DFT results

When the gas-phase ion-pair formation e⁻ + Hf(NMe2)3(NEtMe) → Hf(NMe2)2(NEtMe)⁺ + NMe2⁻ + e⁻ is calculated with PBE0-D3(BJ)//ωB97X-D3(BJ) (remark: not checked against measurements), the thermochemical threshold energy at 0 K is 8.77 eV.
When gaseous MoO2Cl2(OMe2) (name: dichloro(dimethyl ether)dioxomolybdenum) is calculated with ωB97M-V without VV10//ωB97X-D3(BJ) (remark: not checked against measurements), the mean static electronic polarizability is 15.4 Å³.
We ran LAK on r²SCAN geometries on a Zn atom (bonded to 4 O; 3.31 Å from the defect) at interstitial H (charge +1; as a hydroxyl; nearest metals Ga at 2.3 Å, Zn at 2.4 Å, Ga at 3.3 Å, Zn at 3.3 Å and Zn at 3.4 Å) in amorphous In-Ga-Zn oxide (In:Ga:Zn = 1:3:2) (remark: such values missed their lab check; a learned potential made the glass) and found that its quadrupole coupling C_Q of ⁶⁷Zn is -38.9 MHz.
When the F-transfer step from adsorbed Mo(PF)F to the Mo(110) surface, Mo(PF)F* → Mo(PF)* + F* is calculated with rev-vdW-DF2 (remark: this method puts whole depositions too far uphill), the reaction energy (each species adsorbed separately) is 0.33 eV.
When gaseous WCl3 (name: tungsten trichloride) is calculated with B2GP-PLYP-D3(BJ)//ωB97X-D3(BJ) (remark: the doublet is spin-contaminated, so the true gap may differ much), the electronic energy of the doublet relative to the quartet is 0.52 eV.
We ran PBEsol on HSE06 geometries on Mg on Si's site next to a vacancy of C in 4H-SiC (P63mc) (4H polytype, charge -1, spin 1/2, on the hexagonal site of C and the quasi-cubic site of Si, about Cs symmetry, nucleus: Si with 4 C at 1.88 to 1.89 Å, 6.26 Å from the atom with the most spin, mean of 2 alike) and found that its net spin on the atom (in its Voronoi cell) is 0.011 electrons.
We ran B3LYP-D4/C-PCM on the Zr–O bond-breaking reaction between OH⁻ and Zr(OH)3-OSi(OH)3 (zirconium silicate in the cluster approximation) under aqueous conditions (microsolvated by 3 additional H2O, c(etchant) = 1 mol/L, bond hydrolysis) (remark: this method missed its lab check; the metal has fewer neighbors than in many solids, so may react far more easily than its film; the metal may hold too few waters; ωB97M-V's barriers on metals are below measured ones; forms with a further bridge, which can be much lower, were left out) and found that its Gibbs energy rise at 25 °C (between the two points that set ωB97M-V's barrier) is 45.9 kJ/mol.
We ran scalar-relativistic r²SCAN on the isolated neutral N–Ba diatomic system (state: lowest found, ratio: interaction energy / unscreened nuclear repulsion energy) (remark: not checked against measurements) and found that its screening function (1.8 Å apart) is -0.000872.